| crystal | symmetry | system | functional | remark | photon energy at which absorption reaches 1 per μm [eV] |
|---|---|---|---|---|---|
| rutile GeO2 | - | gap: G0W0, wavelength: 589, thickness: 500 | r²SCAN with independent particles and G0W0's gap, where absorption reaches 1 per μm | 0.83 eV above the gap | 5.32 |
| ordered Hg0.75Zn0.25S | P-43m | gap: own, wavelength: 589, thickness: 500 | r²SCAN+rVV10 with independent particles and r²SCAN+rVV10's gap, where absorption reaches 1 per μm | - | 0.47 |
| K2ZnTe2 | Ibam | gap: G0W0, wavelength: 589, thickness: 500 | r²SCAN+rVV10 with independent particles and G0W0's gap, where absorption reaches 1 per μm | by direct transitions alone, 0.33 eV above the indirect gap | 3.94 |
| SrV2O5 | Pmmn | gap: HSE06, wavelength: 589, thickness: 500 | r²SCAN+U with independent particles and HSE06's gap, where absorption reaches 1 per μm | by direct transitions alone, 0.07 eV above the indirect gap | 3.36 |
| Ag2SiS3 | Cmc2_1 | gap: HSE06, wavelength: 589, thickness: 500 | r²SCAN with independent particles and HSE06's gap, where absorption reaches 1 per μm | by direct transitions alone, 0.50 eV above the indirect gap | 2.85 |
| AgRhS2 | P2_1/m | gap: HSE06, wavelength: 589, thickness: 500 | r²SCAN with independent particles and HSE06's gap, where absorption reaches 1 per μm | by direct transitions alone, 0.31 eV above the indirect gap | 1.96 |
| monoclinic CuMnO2 | - | gap: own, wavelength: 589, thickness: 500 | r²SCAN+U+rVV10 with independent particles and r²SCAN+U+rVV10's gap, where absorption reaches 1 per μm | by direct transitions alone, 0.26 eV above the indirect gap | 1.40 |